formula & symmetry & functional & remark & total energy with respect to the R3m structure [meV atom⁻¹] \\
\hline
hexagonal Mo2GaC & P-6m2, no. 187 & AM05 & doubtful: it includes the strain energy of another functional's geometry & 66.57 \\